First-principles data

r²SCAN+rVV10 predicts that Ba1 O7 Sr1 Ta2 [Immm, #71] has a formation energy of -3.38 eV/atom.
r²SCAN+rVV10 predicts that Ag1 Al1 Cd1 Te3 [Cm, #8] has a formation energy of -0.42 eV/atom.
r²SCAN gives Ge1 S4 Si1 [P2₁/c, #14] a formation energy of -0.57 eV/atom.
HSEsol gives Al2 O4 Sn1 [Ama2, #40] a formation energy of -2.59 eV/atom.